Simulation summary

- cubic CsRbV2N4 [F-43m, #216]: r2SCAN optical anisotropy Δn (n_e − n_o) 0.000
- tetragonal LuBiV2O8 [I-4m2, #119]: PBEsol optical anisotropy Δn (n_e − n_o) 0.271
- rhombohedral Mg3Sb2O8 [R-3m, #166]: r2SCAN (remark: doubtful: two programs disagree under PBEsol) optical anisotropy Δn (n_e − n_o) 0.060
- CsCaCl3 [P4/mbm]: r2SCAN optical anisotropy Δn (n_e − n_o) 0.000